DFT results

r²SCAN gives TaNiB2 (space group Pnma) a bulk elastic modulus of 302 GPa.
r²SCAN gives CaZnSnAs2 (space group Cmc2_1) a bulk elastic modulus of 46 GPa.